crystal & space group & system & theory & remark & energy of substitution [eV] \\
\hline
Sb4Te3 & R-3m & Cd_{Sb} defect (3-fold site), substitution level 1/16 & r2SCAN meta-GGA & doubtful: it includes the strain energy of another functional's geometry & 0.48 \\
BaPbHf2O6 & Amm2 & Zr substituting for Hf, 1 in 6 & MACE-MPA-0 (machine-learned potential) & - & 0.73 \\
RaSrNiWO6 & F-43m & N_{O} defect, substitution level 1/24 & BEEF-vdW & not the ground state; doubtful: it includes the strain energy of another functional's geometry & 4.50 \\
Sc3InAl2N6 & Pmmm & B substituting for Al, 1 in 8 & r²SCAN+SOC & doubtful: it includes the strain energy of another functional's geometry & 2.76 \\
Cu2CoCrO4 & C2/m & vanadium replacing Cr, substitution level 1/4 & r2SCAN meta-GGA & - & -0.33 \\
MgMnC2O6 & R-3 & Fe_{Mn} defect, substitution level 1/4 & r2SCAN meta-GGA & doubtful: the run may have ended in a false, metastable or unconverged electronic or spin state & 1.92 \\
Ag2ZnSiS4 & Pc & Sb_{S} defect (site 2 of 4), substitution level 1/16 & DFT (PBEsol) & - & 2.37 \\
infinite-layer CaCuO2 & - & Ta_{Ca} defect, substitution level 1/8 & r2SCAN meta-GGA & - & 0.04 \\